DFT results

Crystal	Symmetry	Case	Method	Remark	Result
orthorhombic TiWO₄	Cmmm	under biaxial strain of +2% in the (010) plane, other dimensions fixed	DFT (PBEsol)	doubtful: it includes the strain energy of another functional's geometry	energy relative to the unstrained structure 33.53 meV atom⁻¹
rhombohedral Al₂B₃P₅	R3m	-	MACE-MPA-0 (machine-learned potential)	-	formation energy from the elements -0.2 eV per atom
hexagonal CuIr	P-6m2	under biaxial strain of +1.5% in the (0001) plane	r2SCAN meta-GGA	-	V/N 13 Å³ per atom
hexagonal ReTaSe₄	P-6m2	P = 0.5 GPa	DFT (PBE)	-	DOS within ~0.2 eV of E_F 0.782 states/eV per atom
tetragonal MnCoNaF₆	P4₂nm	-	r2SCAN meta-GGA	-	net spin moment 0.8 μB/atom
FePdNi6	P4/mmm	+4.5% biaxial strain in the (001) plane	EAM (force field)	-	V/N 12 Å³ per atom
trigonal VAsH	P3m1	-	PBE+D3(BJ)	-	V/N 13 Å³ per atom
monoclinic AlNb₄SiC₂	Pm	P = 20 GPa	CHGNet 0.3.0 (machine-learned potential)	-	V/N 13 Å³ per atom